Computed values

| crystal | symmetry | case | theory | remark | result |
|---|---|---|---|---|---|
| Ge | #227 | ordered alloy formed by replacing 1 out of every 16 Ge atoms with Ga, charge-neutral Ge$_{15}$Ga cell with R3m symmetry, under [111] uniaxial tensile stress, remaining stresses zero | r2SCAN | - | true tensile stress σ at ε = 15% 14.1 GPa; true tensile stress σ at ε = 17.5% 14.8 GPa; true tensile stress σ at ε = 18.6% 14.9 GPa; true tensile stress σ at ε = 20% 14.8 GPa; true tensile stress σ at ε = 22.5% 14.0 GPa |
| oxygen-deficient ferroelectric o-phase HfO$_{2}$ (Pca2_1), uncompensated, O-site vacancy fraction 1.56% | - | Hf$_{32}$O$_{63}$ supercell of a (001) film at 0% biaxial strain, uniform switching path where polar and spacer layers trade places in function | LDA | not checked against measurements | ferroelectric switching energy barrier 82.1 meV per formula unit; energy difference between the reversed and initial states at fixed dopant positions 7.2 meV per formula unit; spontaneous polarization P$_{s}$ (half the switched charge along c) 57.5 μC/cm2 |
| amorphous Ga$_{2}$O$_{3}$ (a-Ga$_{2}$O$_{3}$) | - | O atom (bonded to 3 Ga; 2.44 Å from the defect) at an O vacancy holding one H (charge -1; as H on metal; the missing O was bonded to 3 Ga; nearest metals Ga at 1.9 Å, Ga at 2.0 Å, Ga at 2.2 Å, Ga at 3.0 Å and Ga at 3.2 Å) | HSE06 on r²SCAN geometries | such values missed their lab check; a learned potential made the glass; metals trap two of the electrons | electric quadrupole coupling constant C_Q of the O-17 nucleus 4.57 MHz |
| amorphous In-Zn oxide (In:Zn = 1:5) | - | O atom (neighbours Zn at 2.02 Å (which has 4 O), Zn at 2.03 Å (4 O), Zn at 2.11 Å (4 O), In at 2.23 Å (5 O)), defect-free, quenched sample 3, 1 eV broadening, energy scale calibrated to ZnO's measured peak | LAK with a full core hole on r²SCAN geometries | not checked against measurements; a learned potential made the glass | maximum cross-section σ$_{max}$ of the 1st of 3 O K-edge absorption peaks 0.95 Mb; oxygen K-edge photoabsorption cross section at peak 2 of 3 0.70 Mb; O K-edge absorption cross section at the 3rd of 3 peaks 0.40 Mb |